* AbC CaB-stacked parallel bilayer of MgCl₂ over SnS₂, stacking listed bottom to top, anions in uppercase, layers strained to a common in-plane lattice constant: DFT (LDA) (remark: not checked against measurements) ΔE relative to AbC AbC stacking 43.50 meV per unit cell, spacing of the atomic planes bounding the van der Waals gap 3.609 Å, dipole potential step (upper vacuum relative to lower vacuum) 48.6 mV
* parallel bilayer of CdCl2 on SnSe2 with its upper layer shifted 1/6 of the cell's long diagonal from AbC CaB stacking, site labels read bottom to top with capitals for anions, layers strained to one common lattice, AbC AbC stacking at 1/3: r2SCAN+rVV10 (remark: not checked against measurements) ΔE relative to AbC AbC stacking 39.36 meV per unit cell, spacing of the atomic planes bounding the van der Waals gap 3.515 Å, dipole potential step (upper vacuum relative to lower vacuum) 46.6 mV
* bilayer of BiTeI (Te-Bi-I from the bottom) in AbC BcA stacking, stacking order: bottom → top, anions: uppercase: HSE06-D3(BJ) on r2SCAN+rVV10 geometries (remark: not checked against measurements; sensitive to the layer spacing, which this method didn't relax) ΔE relative to AbC AbC stacking 18.71 meV per unit cell
* bilayer of ZrSSe (S-Zr-Se from the bottom) on HfSe₂ in AbC CaB stacking, stacking listed bottom to top, anions in uppercase, layers strained to a common in-plane lattice constant: optB86b-vdW (remark: not checked against measurements; sensitive to the choice of valence shells) ΔE relative to AbC AbC stacking 81.09 meV per unit cell, spacing of the atomic planes bounding the van der Waals gap 3.536 Å
* a bilayer of BiTeCl (Te-Bi-Cl from the bottom) in AbC CaB stacking, sites lettered from the bottom, anions in capitals: DFT (LDA) (remark: not checked against measurements) ΔE relative to AbC AbC stacking 80.07 meV per unit cell, spacing of the atomic planes bounding the van der Waals gap 3.678 Å, dipole potential step (upper vacuum relative to lower vacuum) -1741.4 mV
* a bilayer of BiTeBr (Br-Bi-Te from the bottom) on BiTeBr (Te-Bi-Br from the bottom) with its upper layer shifted 1/6 of the cell's long diagonal from AbC CaB stacking, sites lettered from the bottom, anions in capitals, AbC AbC is at 1/3: r2SCAN+rVV10 (remark: not checked against measurements) ΔE relative to AbC AbC stacking 51.52 meV per unit cell, spacing of the atomic planes bounding the van der Waals gap 3.468 Å